[r²SCAN+rVV10] Ba₂Au₂BiAs (P-6m2): σ_abs/V for a small spherical nanoparticle in water at λ = 400–700 nm = 14 μm²/μm³, σ_abs/V for a small spherical nanoparticle in water at λ = 700–1350 nm = 2.6 μm²/μm³
[r²SCAN] CeCu₂Ge₂ (I4/mmm): σ_abs/V for a small spherical nanoparticle in water at λ = 400–700 nm = 16 μm²/μm³, σ_abs/V for a small spherical nanoparticle in water at λ = 700–1350 nm = 5.5 μm²/μm³
[r²SCAN] CaYSn₆ (P4/mmm): σ_abs/V for a small spherical nanoparticle in water at λ = 400–700 nm = 11 μm²/μm³, σ_abs/V for a small spherical nanoparticle in water at λ = 700–1350 nm = 2.1 μm²/μm³
[r²SCAN] NiAu4Zn5 (P4/mmm): σ_abs/V for a small spherical nanoparticle in water at λ = 400–700 nm = 19 μm²/μm³, σ_abs/V for a small spherical nanoparticle in water at λ = 700–1350 nm = 2.0 μm²/μm³
[r²SCAN] La₂Ni₃CuP₄ (P-4m2): σ_abs/V for a small spherical nanoparticle in water at λ = 400–700 nm = 14 μm²/μm³, σ_abs/V for a small spherical nanoparticle in water at λ = 700–1350 nm = 7.6 μm²/μm³
[r²SCAN] Sr₃YPd₈ (R3m): σ_abs/V for a small spherical nanoparticle in water at λ = 400–700 nm = 19 μm²/μm³, σ_abs/V for a small spherical nanoparticle in water at λ = 700–1350 nm = 5.0 μm²/μm³
[r²SCAN] Pr₂Ni₂In (P4/mbm): σ_abs/V for a small spherical nanoparticle in water at λ = 400–700 nm = 17 μm²/μm³, σ_abs/V for a small spherical nanoparticle in water at λ = 700–1350 nm = 5.2 μm²/μm³
[r²SCAN] Mg₂GaAl₂ (Cmmm): σ_abs/V for a small spherical nanoparticle in water at λ = 400–700 nm = 5.5 μm²/μm³, σ_abs/V for a small spherical nanoparticle in water at λ = 700–1350 nm = 1.6 μm²/μm³
[r²SCAN] LaMg2Zn3 (P6/mmm): σ_abs/V for a small spherical nanoparticle in water at λ = 400–700 nm = 16 μm²/μm³, σ_abs/V for a small spherical nanoparticle in water at λ = 700–1350 nm = 4.3 μm²/μm³
[r²SCAN] Ir₂NiGa (P4/mmm): σ_abs/V for a small spherical nanoparticle in water at λ = 400–700 nm = 12 μm²/μm³, σ_abs/V for a small spherical nanoparticle in water at λ = 700–1350 nm = 3.9 μm²/μm³
[r²SCAN] Y₅PdS₄ (C2/m): σ_abs/V for a small spherical nanoparticle in water at λ = 400–700 nm = 37 μm²/μm³, σ_abs/V for a small spherical nanoparticle in water at λ = 700–1350 nm = 7.7 μm²/μm³
[r²SCAN] Au₈In₂Sb (C2/m): σ_abs/V for a small spherical nanoparticle in water at λ = 400–700 nm = 15 μm²/μm³, σ_abs/V for a small spherical nanoparticle in water at λ = 700–1350 nm = 3.1 μm²/μm³